Calculated properties

Pt7Sb in Fm-3m by r2SCAN → energy of the highest-frequency phonon mode 22 meV